crystal & space group & system & functional & remark & result \\
\hline
HfO8Si2Sn & Cmm2 & - & LDA & - & electron effective mass 0.38 electron masses \\
ISbSr2 & R-3m & - & GGA-PBEsol & without LO-TO splitting & highest zone-center phonon 136 cm⁻¹ \\
Cd3Mg2SeTe4 & R3m & - & GGA-PBEsol & - & electron effective mass 0.11 electron masses \\
Au3Ba2Si & Pmm2 & - & GGA-PBEsol & - & formation energy -0.63 eV per atom \\
BaSn3Te4 & Pm-3m & - & GGA-PBEsol & - & bulk modulus 43 GPa \\
Au6BiIn3Sb2 & P1 & - & GGA-PBEsol & - & formation energy -0.13 eV per atom \\
IrNi & Pm-3m & on the lattice of IrAl & LDA & without LO-TO splitting & highest zone-center phonon 190 cm⁻¹ \\
Rb2GeF2Cl4 & I4/mmm & - & LDA & - & electron effective mass 0.65 electron masses \\
Cd4SSe3 & Pmmm & - & HSE & - & formation energy -0.62 eV per atom \\
AuCa2Mg3 & R-3m & - & HSE & - & calculated band gap 0.00 eV \\
AsGa5PSb3 & R3m & +1% axial strain in the [11-20] direction & GGA-PBEsol & without LO-TO splitting & highest zone-center phonon 337 cm⁻¹ \\
HfNSc & P-6m2 & - & PET-OMat-S (machine-learned potential) & - & bulk modulus 126 GPa \\
ZnCdAt4 & P2221 & 2 + 2 superlattice & r²SCAN & - & mean distance from Cd to its 4 nearest neighbours 2.902 Å \\
Be3Cd2S3Se2 & Imm2 & - & GGA-PBEsol & - & formation energy -0.76 eV per atom \\
AgInPdPt & Cmm2 & - & PBEsol+DMFT & - & largest lasting moment of a d shell in the paramagnet 0.008 μB; largest instantaneous moment of a d shell 0.628 μB; mass enhancement of the quasiparticles 1.006 \\
MgHfIrIn & F-43m & - & r2SCAN+rVV10 & - & volume 17.5 Å³ per atom \\